## In2SbBi (I-42d)
GAM results
frequency of the lowest Γ-point optical mode (negative values denote imaginary frequencies): 31.20 cm⁻¹

## monoclinic In5Zn (C2/m, monoclinic)
HSE results
remark: doubtful: it relaxed to a cell whose proportions differ from the given one's by over 8%
cell volume per atom: 25.0 A^3/atom

## monoclinic Pd2InF8 (C2/m, monoclinic), +1% axial strain along [010] at fixed cross-section
rMS-RPBEl results
calculated E_gap: 0.00 eV

## tetragonal Sr2AuSb (I4/mmm, tetragonal)
N12-SX results
cell volume per atom: 30.5 A^3/atom

## trigonal Nb3Co2Cu (P-3m1, trigonal), under uniaxial strain of +2% in the [11-20] direction
HSE results
cell volume per atom: 14.2 A^3/atom

## hexagonal Ni2Ir (P-6m2, hexagonal)
HISS results
remark: doubtful: the cell isn't fully relaxed
electronic density of states near the Fermi level (within about 0.2 eV): 0.360 states/eV per atom
DOS spin polarization near EF: -27.56 %
maximum local spin moment: 1.255 μB

## tetragonal Zr5Ru3 (P4/mmm, tetragonal)
r2SCAN-L results
cell volume per atom: 18.8 A^3/atom

## orthorhombic ordered Zr0.5Hf0.5N (Pmma, orthorhombic)
HISS results
calculated E_gap: 0.00 eV

## trigonal BaTiP2O8 (P-3m1, trigonal)
r²SCAN results
remark: doubtful
average electron effective mass: 1.29 m0

## LaThN2I (P21/m), at 3 GPa
r²SCAN results
remark: without LO-TO splitting
maximum zone-center phonon frequency (no LO-TO splitting): 612 cm⁻¹

## monoclinic palladium(II) selenate (C2/c, monoclinic)
r²SCAN results
calculated E_gap: 1.70 eV

## rhombohedral CsRbPtH2 (R3m, rhombohedral)
LDA results
remark: without LO-TO splitting
maximum zone-center phonon frequency (no LO-TO splitting): 2060 cm⁻¹

## trigonal Ti2SnS5Se (P3m1, trigonal)
r2SCAN+D3(BJ) results
frequency of the lowest Γ-point optical mode (negative values denote imaginary frequencies): 23.83 cm⁻¹

## tetragonal ordered Sn0.125Si0.875 (P-4m2, tetragonal), biaxially strained by +0.5% in the (001) plane
TPSS results
cell volume per atom: 22.0 A^3/atom

## rhombohedral aluminium monotelluride (R3m, rhombohedral), at 3 gigapascals
TASK results
calculated E_gap: 1.29 eV

## perovskite Ti3AlC
GGA-PBEsol results
remark: without LO-TO splitting
maximum zone-center phonon frequency (no LO-TO splitting): 709 cm⁻¹